Simulation summary

We ran r²SCAN+rVV10 on Ti-site co-substituted BaTiO3 perovskite (1 Al + 1 Nb, 8-f.u. cell) (lowest-energy config. found, stress = 0, SG Cm) (remark: not checked against measurements) and found that its mean distance between barium and its coordinating neighbours is 2.824 Å, its minimum bond length around Ba is 2.750 Å, its Ba effective coordination number is 11.9, its maximum displacement of barium atoms from their ideal sites is 0.10 Å, its mean distance between titanium and its coordinating neighbours is 1.963 Å and its minimum bond length around Ti is 1.857 Å.
We ran r²SCAN+rVV10 on perovskite BaZrO3 with 1 Ga for Zr and 1 interstitial H in 8 formula units (lowest arrangement found, stress-free, space group Pm) (remark: not checked against measurements; its symmetry isn't settled) and found that its mean distance between barium and its coordinating neighbours is 2.947 Å, its minimum bond length around Ba is 2.807 Å, its Ba effective coordination number is 11.8, its maximum displacement of barium atoms from their ideal sites is 0.10 Å, its mean distance between zirconium and its coordinating neighbours is 2.095 Å and its minimum bond length around Zr is 2.012 Å.